Computed values

Formula  Space group  System  experimental value  Functional  Remark  Result
Pt2Sn3  P63/mmc, #194  Ge_Pt, 25% Ge  -  vdW-DF3-opt2  -  density of electronic states g(E) within roughly 0.4 eV on either side of the Fermi level 0.425 states/eV per atom
Hf2TaSe6  R-3  sheet, 2 layers  -  r²SCAN+D3(BJ)  -  density of electronic states g(E) within roughly 0.2 eV on either side of the Fermi level 0.411 states/eV per atom
Hf2InNb2  I4/mmm, #139  -  -  DFT (LDA)  -  density of electronic states g(E) within roughly 0.4 eV on either side of the Fermi level 0.907 states/eV per atom
Hf3IrRu2  P4/mmm, #123  (1 1 0) face, 9.2 Å film  -  r²SCAN+SOC  -  density of electronic states g(E) within roughly 0.2 eV on either side of the Fermi level 0.419 states/eV per atom
FeIrO4  I41md, #109  neutral V_O (next to 1 Fe and 2 Ir), 24-atom cell, from the pure elements  -  DFT (r2SCAN)  -  formation energy 3.1 eV
CuIr3Zn4  I4/mmm, #139  -  -  DFT (r2SCAN)  -  formation energy -0.2 eV/atom
TiSn4S9Se  Cm  sheet, 1 layer  -  r²SCAN+D3(BJ)  -  formation energy -0.7 eV/atom
CN3Ti6  P21/m, #11  (0 0 1) face, 8.3 Å film  -  DFT-PBEsol  -  computed bandgap energy 0.0 eV
Mg2O3Zn  Cmc21, #36  (1 1 0) face, 9.8 Å film  -  DFT (LDA)  -  computed bandgap energy 2.6 eV
AgMgPd2  P4/mmm, #123  Li_Pd, 1 in 16  -  hybrid DFT (HSE06)  doubtful: the average over energy may be far from the value at the Fermi level itself, and can even change the other way  density of electronic states g(E) within roughly 0.4 eV on either side of the Fermi level 0.218 states/eV per atom
Al2C8HfTa4Zr  P1, #1  -  -  DFT-PBEsol  -  formation energy -0.5 eV/atom
OSr  P63/mmc, #194  (10-11) face, 6.0 Å film  bulk OSr (Fm-3m): band gap = 5.8 eV  N12-SX  -  computed bandgap energy 3.0 eV
GaSiSr  I41md, #109  Na_Sr, 1 in 10  -  hybrid DFT (HSE06)  -  substitution energy 1.6 eV
IrRh  Pmmn, #59  (0 0 1) face, 10.8 Å film  -  DFT-PBEsol  -  surface energy 2.8 J/m2
CuAl7  Cm  In substituting for Al (next to 8 Al and 4 Cu), 1 in 42  -  hybrid DFT (HSE06)  -  substitution energy 0.6 eV
Sr2AuBi  Fm-3m  (110) surface, 8.3 Å film  -  hybrid DFT (HSE06)  -  average nearest-neighbour interatomic distance 3.354 Å; distance between the top and bottom atomic planes of the slab 5.855 Å; shortest interatomic distance d_min 3.270 Å
Al3Co  P-3m1, #164  neutral V_Co, 36-atom cell, Al-rich  -  DFT-PBEsol  -  formation energy 0.6 eV
AuCaInMg  C2/m, #12  (1 1 0) face, 4.1 Å film  -  DFT-PBEsol  -  surface energy 0.9 J/m2
Ba4BiOP  I4mm, #107  -  -  hybrid DFT (HSE06)  -  computed largest energy gap near the Fermi level 1.126 eV; computed energy gap between occupied and unoccupied states 1.126 eV
NbTe5  Cmcm, #63  atomically thin sheet, 1 layer  -  DFT (LDA)  -  computed bandgap energy 0.0 eV
Co3Ge2Sn  P6/mmm, #191  -  -  AM05  -  density of electronic states g(E) within roughly 0.4 eV on either side of the Fermi level 0.588 states/eV per atom
Cd7HgSe7Te  Cm  neutral Se vacancy (site 7 of 7), 32-atom cell  -  ωB97X  -  computed largest energy gap near the Fermi level 5.364 eV; computed energy gap between occupied and unoccupied states 5.364 eV
Ruddlesden–Popper O7Sr3V2  -  As_O (site 2 of 3), 1 in 28  -  DFT (r2SCAN)  -  mean dopant–nearest-neighbour distance 2.295 Å
AuPd5  C2/m, #12  neutral C_i, 36-atom cell, Au-rich  -  r²SCAN+SOC  doubtful: it includes the strain energy of another functional's geometry  formation energy 0.8 eV
Ag3Cu3Pt  Cmcm, #63  -  -  DFT-PBEsol  -  formation energy 0.0 eV/atom
BiMgO6Rh2  R3, #146  -  -  vdW-DF-cx  doubtful: the average over energy may be far from the value at the Fermi level itself, and can even change the other way  density of electronic states g(E) within roughly 0.4 eV on either side of the Fermi level 0.304 states/eV per atom
Ge3Se4Sn2Te  Cm, #8  (0 1 0) face, 4.1 Å film  -  DFT (r2SCAN)  -  surface energy 0.2 J/m2
Ir9Sc2Zr  P4/mmm, #123  neutral V_Ir (site 1 of 4), 24-atom cell  -  DFT-PBEsol  -  density of electronic states g(E) within roughly 0.4 eV on either side of the Fermi level 0.902 states/eV per atom
CaO4Ti2  Cmcm, #63  Ta_Ti, 1 in 12  -  HISS  -  density of electronic states g(E) within roughly 0.4 eV on either side of the Fermi level 0.092 states/eV per atom
Ga2N8Si3Zn3  Cmm2, #35  -  -  PBEsol+U  -  computed largest energy gap near the Fermi level 0.575 eV; computed energy gap between occupied and unoccupied states 0.575 eV
Ag3FrS2  P-3m1, #164  P_S, 1 in 12  -  DFT (r2SCAN)  -  total magnetic moment per cell 1 μB; max. atomic spin moment ms 0.274 μB
CrIr  P4/mmm, #123  (1 1 0) face, 16.8 Å film  -  DFT-PBEsol  doubtful  workfunction 5.0 eV